Q: What does HSE06 give for an O vacancy near the interface of HfO2/SiO2 on Si(001) (model 2) (1.0 Å deep in a-SiO2 from interface 1 (top (001) surface of Si)) (remark: one site in one model; shallow levels aren't counted)?
A: The stable defect charge state q from VBM to CBM of Si is 0.00 e.